Within transition-state theory on rev-vdW-DF2//r2SCAN+rVV10, the reaction Hf(NMe2)4 → Hf(NMe2)3* + NMe2* (Hf(NMe2)4 = tetrakis(dimethylamido)hafnium) on W(110) with a (2×1) array of threefold-coordinated O adatoms at a coverage of 0.5 ML (1.13 nm² cell, gas at 10 Pa) (remark: this method missed its lab check on sticking probabilities; no saddle was found; the adsorbed molecule has a nearly broken bond; the product can fall back, so it assumes a further step that takes 1 s) is found to have a log10 of the net rate per site in s⁻¹, ignoring competing reactions (150 °C) of 4.1, a log10 of the net rate per site in s⁻¹, ignoring competing reactions (250 °C) of 3.9, a log10 of the net rate per site in s⁻¹, ignoring competing reactions (350 °C) of 0.4 and a log10 of the net rate per site in s⁻¹, ignoring competing reactions (450 °C) of -2.5.

IrHF5 on the (111) surface of iridium was studied in RPBE//rev-vdW-DF2 (remark: the same calculation in rev-vdW-DF2 missed its lab check; some starts fell apart, so it may be short-lived), where its formation energy (against Ir(s), HF(g) and H2(g)) equals 3.88 eV.

Within PBE0-D3(BJ)/SMD//B3LYP-D4, peracetic acid oxidation of the Ge-H bond of the germanium model cluster Ge(GeH3)2F-H in water (3 further explicit waters, etchant at 1 mol/L, multistep oxidation) (remark: this method missed its lab check; the change with temperature is unreliable; B3LYP-D4 and ωB97M-V disagree, so the saddle may be misplaced; ωB97M-V's barriers for Ge and SiGe are far above those from measured etch rates) is found to have a log10 of the Eyring rate per bond in s⁻¹ (80 °C, 1 mol/L of etchant) of -3.2.

The reaction [C2F3O2]* + Hf(NMe2)4 → NMe2* + [C2F3O2]Hf(NMe2)3 (Hf(NMe2)4 = tetrakis(dimethylamido)hafnium) at a full inhibitor layer of CF3COOH (bound by CF3COOH + OH* → C2O2F3* + H2O; 3.4 per nm²), less one molecule per cell, on amorphous SiO2 with 4.1 OH per nm² (1.45 nm² cell, gas at 10 Pa) was studied in transition-state theory on optB88-vdW//r2SCAN+rVV10 (remark: not checked against measurements; a higher saddle may lie on the way; an unconfirmed saddle; one patch of a glass that a learned potential made; the separated products may be too high; the slab has a lower form; with estimated vibrations), where its log10 of the net rate per site in s⁻¹, ignoring competing reactions (150 °C) equals 2.7, its log10 of the net rate per site in s⁻¹, ignoring competing reactions (250 °C) equals 1.1 and its log10 of the net rate per site in s⁻¹, ignoring competing reactions (350 °C) equals 0.1.

Within ωB97M-V//r2SCAN+rVV10, the reaction H* + H* → H2(g) (recombinative desorption) at two neighbouring top atoms (Ga-H and Ga-H) on H-covered GaN(0001), with one Si atom in the nearest like top site that isn't bonded to the site (H on three top atoms in four, 1.05 nm² cell) (remark: not checked against measurements; its electronic state is in doubt) is found to have a reaction energy (to the separated products) of 2.54 eV and a desorption energy of the gaseous product of 0.43 eV.

the fluorine-on-oxygen substitutional defect in amorphous indium-gallium-zinc oxide (In:Ga:Zn molar ratio of 3:2:1) (at an O site originally bonded to Ga at 1.84 Å, In at 2.08 Å, In at 2.11 Å) was studied in HISS (remark: a learned potential made the glass; not checked against measurements; one site in one model; includes a lasting rearrangement of the glass), where its transition level below conduction band (+1/-1) equals -0.75 eV.

An In atom (bonded to 6 O at 2.01 to 2.56 Å) in In-Ga-Zn oxide (amorphous, 10:1:1 metal atomic ratio) (defect-free, quenched sample 4) was studied in LAK on r2SCAN geometries (remark: such values missed their lab check, which had only other elements; a learned potential made the glass), where its quadrupole coupling C_Q of ¹¹⁵In equals 321 MHz.

an adlayer of Me-amd on Al-terminated RuAl(100) (1.61 nm² cell, Me-amd: N,N'-dimethylacetamidinate) was studied in optB88-vdW//rev-vdW-DF2 (remark: not checked against measurements; a forced packing, past saturation), where its mean formation energy per adsorbate (4.3 per nm², against CH4(g), NH3(g) and H2(g)) equals 2.89 eV.

Within r2SCAN meta-GGA, an O atom (bonded to 3 In; 2.67 Å from the defect) at an O vacancy holding two H (charge +2; as one H on metal and a hydroxyl; the missing O was bonded to 3 In and 1 Ga; nearest metals In at 2.1 Å, Ga at 2.1 Å, In at 2.4 Å, In at 2.6 Å and In at 3.3 Å) in indium gallium oxide (amorphous, 2 In per 1 Ga) (remark: not checked against measurements; a learned potential made the glass; without the cell's charged background, about 0.2 eV higher per unit of positive charge; with the core hole its sign may differ) is found to have an initial-state O 1s binding-energy shift (relative to its element's mean in the defect-free film) of 0.32 eV and an initial-state O 1s binding-energy shift (relative to the same atom without the defect) of 0.21 eV.

Within r2SCAN meta-GGA, Be/Ti co-substituted wurtzite AlN with cation-site fractions of 16.7% Be and 16.7% Ti (stress-free, one quasi-random Al32Be8Ti8N48 cell) is found to have a static permittivity perpendicular to c (at fixed strain) of 10.32 and a static permittivity along c (at fixed strain) of 13.96.

Within r2SCAN+rVV10, a free-standing (001) film of 6 cation layers cut from θ (C2/m) Al2O3 (indexed on a 11.8 × 2.9 × 5.6 Å cell, 2×1 cell, with 1 × (O replaced by 2 Cl) on each face per 34 Å² cell) (remark: not checked against measurements; the k-mesh can miss a band edge) is found to have an electron affinity (from the bulk band edge, mean of both faces) of 3.01 eV.

Zr on In's site in zinc-blende InSb (F-43m) (in the growth that favours it most, with chemical potentials relative to the elements of -1.38 eV for Zr and -0.1 eV for In) was studied in r2SCAN+rVV10 with HSE06 band edges + a hydrogenic model with r2SCAN's band mass (remark: an unsure finite-size correction; not checked against measurements), where its formation energy with Fermi level at valence band top (charge 0) equals 1.86 eV.

Within r2SCAN with HSE06 band edges, Cr_Ti in rutile titanium dioxide (remark: such peaks were too low in GaN; this method missed its lab check on levels) is found to have an emission peak if radiative (electron capture at charge 0) of 1.26 eV.

Interstitial Cl in rutile SnO2 (P42/mnm) was studied in DD-RSH-CAM (remark: a lower state may be missing; the host's gap may be too wide; this method missed its lab check), where its transition level above valence band (+3/+1) equals 1.87 eV and its transition level below conduction band (+3/+1) equals 2.27 eV.

wurtzite GaN doped with Sc (25% of all cation sites), with the dopants filling adjacent c-planes in sequence (stress-free, Ga36Sc12N48 cell, single domain) was studied in r2SCAN meta-GGA (remark: the same calculation in r2SCAN+rVV10 missed its lab check), where its piezoelectric constant d33 equals 3.4 pm/V, its piezoelectric constant d31 equals -1.6 pm/V, its piezoelectric constant d15 equals -7.1 pm/V and its piezoelectric constant d33,f of a clamped film (along c) equals 2.35 pm/V.

Within HSE06 hybrid DFT, V_O in the m-HfO2(010)/Mo(110) stack (two Mo(110) electrodes, O excess of 5.6 nm⁻²) (4.5 Å from the electrode's outer plane at interface 1, in the monoclinic HfO2, at a site bonded to 3 Hf, 9.4×10¹³ per cm²) (remark: one site in one model; another charge is nearly as low) is found to have a charge state at the electrode's Fermi level of 2 e, a number of Bader electrons that the electrode gains from the defect of 0.95 and a shortest distance across the vacancy, Hf-Hf of 3.65 Å.